compound  system  functional  κ_Eck at 100 °C for the highest-lying TS  κ_Eck at 200 °C for the highest-lying TS  κ_Eck at 300 °C for the highest-lying TS  κ_Eck at 400 °C for the highest-lying TS
gas-phase reaction HfCl4 + cyclo[NHSiH2NHSiH2] → Hf(NHSiH2NHSiH2Cl)Cl3  second reactant: a molecular model of a silazane ring of two Si; surface modeled: silicon nitride  ωB97M-V//ωB97X-D3(BJ)  1  1  1  1
vapor-phase ligand metathesis of BBr3 with Al(CH3)3 giving BBr2CH3 and Al(CH3)2Br  -  ωB97M-V//ωB97X-D3(BJ)  1  1  1  1
vapor-phase SiH4 addition to OsO4 producing OsH(O)3(SiH3O)  -  ωB97M-V//ωB97X-D3(BJ)  1.1  1.1  1.1  1
the gas-phase ligand exchange SiCl4 + Al(N(CH3)2)3 → SiCl3N(CH3)2 + Al(N(CH3)2)2Cl  -  ωB97M-V//ωB97X-D3(BJ)  1  1  1  1